{"formula": "Ag_Zr in a-Ru₅₀Zr₅₀", "case": "mean over sites", "xc": "PBEsol on r2SCAN geometries", "remark": "the same calculation in r2SCAN missed its lab check; a learned potential made the glass; some hops end in hardly any well; only 1 site gave a value; sites were chosen for an easy hop of the host's atom", "activation energy of the vacancy hop relative to Zr's own (barrier difference less binding) [eV]": 0.05}